Calculated properties

ωB97M-V/SMD//B3LYP-D4 gives the intermediate in the aqueous cleavage of the Si-Si bond of SiH(OH)-SiH2 in the ring SiH(OH)(SiH2)5 (a cluster model of amorphous silicon) by water (3 further explicit waters, in pure water, direct path with no adduct; at this point: with the bond broken and a new group on the center) an intrinsic atomic orbital charge on the central Si of 1.25 e and an intrinsic atomic orbital charge on the leaving Si of -0.30 e.